Computed values

[r2SCAN+U] NiGeTeO6(201) slab in #102 (remark: may be polar): specific surface energy = 1.50 J m⁻²
[DFT-r2SCAN] L12 HfAl3 in Pm-3m, (221) surface: specific surface energy = 1.41 J m⁻²
[DFT-r2SCAN] Ti8W7(111) slab in #136: specific surface energy = 2.54 J m⁻²
[DFT-r2SCAN] Y5ZrN6(30-1) slab in #12: specific surface energy = 1.21 J m⁻²
[DFT-r2SCAN] CaZr2Ir2(101) slab in #139: specific surface energy = 1.52 J m⁻²
[DFT-r2SCAN] Fe8Co2Ga(101) slab in #12: specific surface energy = 2.42 J m⁻²
[DFT-r2SCAN] ordered TiGe0.25Si1.75(112) slab in #24: specific surface energy = 1.76 J m⁻²
[DFT-r2SCAN] NaCdAlF6(111) slab in #62: specific surface energy = 0.61 J m⁻²
[r2SCAN+U] La2ZnNiO6(11-20) slab in #148, spin polarisation off: specific surface energy = 1.29 J m⁻²
[DFT-PBEsol] bismuth copper oxytelluride(100) slab in #129: specific surface energy = 0.43 J m⁻²
[DFT-r2SCAN] aluminum trifluoride(101) slab in #129: specific surface energy = 1.06 J m⁻²
[DFT-r2SCAN] potassium hexafluoroniobate(102) slab in #132: specific surface energy = 0.13 J m⁻²
[DFT-r2SCAN] CaAuGa(101) slab in #62: specific surface energy = 0.74 J m⁻²
[DFT-r2SCAN] L10 AgAu(101) slab: specific surface energy = 0.91 J m⁻²
[DFT-r2SCAN] FeSbTe in P21/c, (100) surface: specific surface energy = 0.46 J m⁻²
[DFT-r2SCAN] PrNi2Ge2(103) slab in #139, spin polarisation off: specific surface energy = 1.15 J m⁻²
[DFT-r2SCAN] Cu13Ag7(1-10) slab in #1: specific surface energy = 1.19 J m⁻²
[DFT-r2SCAN] Nb2V in I4/mmm, (103) surface: specific surface energy = 2.20 J m⁻²
[DFT-r2SCAN] TiW3N4 in Pm-3m, (221) surface (remark: perhaps lowered by a distortion): specific surface energy = 0.42 J m⁻²
[DFT-PBEsol] Ti3V2Ge3 in P63/mcm, (10-11) surface: specific surface energy = 2.37 J m⁻²
[r2SCAN+rVV10] Ni4GaGe in Pmc21, (102) surface, no spin: specific surface energy = 1.97 J m⁻²
[DFT-r2SCAN] PrRh2Ge2 in I4/mmm, (104) surface: specific surface energy = 1.33 J m⁻²
[r2SCAN+D4] YBiTe3(11-20) slab in #160: specific surface energy = 0.65 J m⁻²
[DFT-r2SCAN] Ga3O3(PO4) in #160, (11-23) face (remark: may be polar): specific surface energy = 1.41 J m⁻²